{"compound": "Al2GeLa2Pb3", "space_group": "P3m1, trigonal", "system": "+1.6% axial strain along [11-20] at fixed cross-section", "method": "WC", "calculated band gap [eV]": 0.00}
{"compound": "TaGeSb", "space_group": "P4/nmm", "method": "PBEsol", "calculated band gap [eV]": 0.00}
{"compound": "Cu2SSe3SiZn", "space_group": "Cc, monoclinic", "method": "r2SCAN", "calculated band gap [eV]": 0.90}
{"compound": "NiPdSi5Sr", "space_group": "Imm2, orthorhombic", "system": "with the lattice vectors of SrPdNiGa5", "method": "AM05", "calculated band gap [eV]": 0.00}
{"compound": "MnAu2Sn", "space_group": "Fm-3m", "system": "+0.75% uniaxial strain along [111]", "method": "PBEsol+DMFT", "calculated band gap [eV]": 0.00}
{"compound": "ordered Ta0.5Nb0.5Rh3", "space_group": "P4/mmm, tetragonal", "system": "-4.5% equibiaxial strain in (001), other strain components zero", "method": "AM05", "calculated band gap [eV]": 0.00}
{"compound": "Nb", "space_group": "Im-3m", "system": "-2% uniaxial strain along [001]", "experiment": "unstrained Nb (Im-3m): band gap 0 eV (a metal, no gap)", "method": "BEEF-vdW", "calculated band gap [eV]": 0.00}
{"compound": "Ba3La6CoCu2", "space_group": "P-31m", "method": "mBEEF", "calculated band gap [eV]": 0.00}
{"compound": "Pb3Te4Zn", "space_group": "R-3m, rhombohedral", "method": "HSE12", "calculated band gap [eV]": 0.39}
{"compound": "Hf3Pb3Pd2", "space_group": "P-62m, hexagonal", "method": "rev-vdW-DF2", "calculated band gap [eV]": 0.00}
{"compound": "CsSrBi", "space_group": "P4/nmm", "system": "at 1 GPa", "method": "HSE06", "calculated band gap [eV]": 1.50}
{"compound": "CuRuW", "space_group": "I4mm, tetragonal", "system": "biaxially strained by -2% in the (110) plane", "method": "PBEsol", "calculated band gap [eV]": 0.00}